{"formula": "gas-phase reaction TeEt2 + H2O → TeEt(OH) + C2H6", "xc": "transition-state theory on r2SCAN-D4//PBE0-D3(BJ)", "remark": "not checked against measurements; the barrier from the reactants' complex may be much higher", "log10 of the reaction frequency per molecule (s⁻¹) in 100 Pa of co-reactant at 200 °C": -23.5, "log10 of the reaction frequency per molecule (s⁻¹) in 100 Pa of co-reactant at 300 °C": -18.9, "log10 of the reaction frequency per molecule (s⁻¹) in 100 Pa of co-reactant at 400 °C": -15.7}
{"formula": "amorphous indium-zinc oxide (1:3 In:Zn)", "case": "Zn atom (bonded to 4 O at 1.91 to 2.06 Å), melt-quench model no. 3, without defects", "xc": "HSE06 on r2SCAN geometries", "remark": "such values missed their lab check; a learned potential made the glass", "zinc-67 quadrupolar coupling C_Q [MHz]": 19.0}